We ran r²SCAN on CSi7 (P-4m2, No. 115) and found that its density is 2.495 g/cm3, its average nearest-neighbour interatomic distance is 2.217 Å, its a is 3.649 Å, its cell parameter along the c axis is 10.43 Å and its ⟨d⟩ from the C site to its 4 NNs is 2.076 Å.
When AuS2Cl (C222_1, No. 20) (+1% uniaxial strain along [100], other dimensions held) is calculated with rev-vdW-DF2, the calculated min. direct gap is 1.055 eV.